At the DFT-LDA level, a CdHg2Se3(010) slab (Cc) (19.5 Å film) shows an ionization energy of 5.38 eV. According to PBEsol+DMFT, ScNiZnAl (Imm2) has a maximum dynamically screened moment of a d shell in the paramagnetic state of 0.069 Bohr magnetons, a largest unscreened (instantaneous) d-shell local moment of 0.978 Bohr magnetons and an effective mass enhancement of 1.148. At the HSE06 hybrid DFT level, a HfAuIn(001) slab (Cmcm) (8.4 Å film) (remark: doubtful: it includes the strain energy of another functional's geometry) shows a surface energy per unit area of 1.35 J m⁻². At the PBEsol+DMFT level, a ScCoPtGa(110) slab (F-43m) (6.5 Å film) shows a maximum dynamically screened moment of a d shell in the paramagnetic state of 0.604 Bohr magnetons, a largest unscreened (instantaneous) d-shell local moment of 1.518 Bohr magnetons and an effective mass enhancement of 1.407. According to DFT (PBEsol), SrMnCr2O8 (P-3) (remark: not the ground state) has a maximum local spin moment of 3.753 Bohr magnetons. At the HSE06 hybrid DFT level, a Sc3Zr(110) slab (P4/mmm) (4.5 Å film) (remark: doubtful: it includes the strain energy of another functional's geometry) shows a surface energy per unit area of 1.13 J m⁻². At the r²SCAN+rVV10 level, ordered Sn0.5Ge0.5Te (Pmc2_1) shows a mean atomic volume of 30.3 Å3/atom. At the TM level, a 2D form of ZrSnS4 (C2/c) (1 layer) shows a hole effective mass mh* harmonically averaged over directions of 0.502 m0. According to DFT (PBEsol), a Sr6Rh2Ag(11-20) slab (P-31m) (11.0 Å film) has a work function φ of 2.44 eV. According to EAM (force field), a MoCo3Ni4(100) slab (I4/mmm) (3.5 Å film) has a surface energy per unit area of 1.97 J m⁻². At the DFT (PBEsol) level, Nb_Co in CoPt3 (Pm-3m) (25% Nb) shows a cell length a of 3.864 Å, an average distance from the impurity site to the 12 nearest atoms of 2.742 Å and a change in cell volume per atom of 2.612 %. According to HSE06 hybrid DFT, Ru_Ta in GdTaO4 (gadolinium tantalate) (P2/c) (1 in 4) has a theoretical gap between the highest occupied and lowest unoccupied levels of 2.527 eV, a M_tot per cell of 31 Bohr magnetons and a maximum local spin moment of 6.944 Bohr magnetons. According to rev-vdW-DF2, Bi6Se4S2Te3 (P-1) has a mean atomic volume of 30.3 Å3/atom. According to TM, a film with its surfaces parallel to the (100) planes of Pt4In (about 9 Å thick ({310} on the underlying cubic axes), with Pd for the outermost Pt) has a D(E) averaged from about 0.2 eV below to about 0.2 eV above EF of 0.812 states/eV per atom. According to DFT (PBEsol), Br substituting for S (site 1 of 3) in Cu2CdSnS4 (Pmn21) (1 in 16) has a M_tot per cell of 0.926 Bohr magnetons and a maximum local spin moment of 0.132 Bohr magnetons. According to HSE06 hybrid DFT, neutral V_Nb (site 2 of 4) in ZrTaNb4N6 (P3m1) (48-atom cell) has a D(E) averaged from about 0.4 eV below to about 0.4 eV above EF of 0.217 states/eV per atom. According to HSE06 hybrid DFT, the (001) surface of Ba3CaMg (Cmcm) (9.3 Å film) has a D(E) averaged from about 0.2 eV below to about 0.2 eV above EF of 1.193 states/eV per atom. According to HSE06 hybrid DFT, Sb_P (4-fold site) in Sr2Cu4GeP3 (P-4m2) (1 in 12) has a D(E) averaged from about 0.4 eV below to about 0.4 eV above EF of 0.239 states/eV per atom. At the PBEsol+U level, Au_Mg in Mg2V2O7 (magnesium pyrovanadate) (C2/c) (1 in 8) shows a M_tot per cell of 1 Bohr magnetons and a maximum local spin moment of 0.439 Bohr magnetons. According to DFT (PBEsol), neutral V_Mg in Mg2Pb3S4Se (C2/m) (30-atom cell) has a theoretical maximum bandgap in the neighbourhood of the Fermi energy of 0.676 eV and a theoretical gap between the highest occupied and lowest unoccupied levels of 0.000 eV. According to r²SCAN-L, La2Ag3CuAl4 (C222) has a D(E) averaged from about 0.4 eV below to about 0.4 eV above EF of 0.600 states/eV per atom. According to HSE06 hybrid DFT, the (100) surface of InGa2Al2P5 (I-4m2) (7.8 Å film) has a conduction band minimum below the vacuum level of 3.98 eV. According to HSE06 hybrid DFT, the (100) surface of Ti2IrGe2 (P4/mnc) (9.6 Å film) (remark: doubtful: it includes the strain energy of another functional's geometry) has a surface energy per unit area of 1.58 J m⁻². At the TM level, TiTaRu6 (P4/mmm) shows a D(E) averaged from about 0.4 eV below to about 0.4 eV above EF of 1.154 states/eV per atom.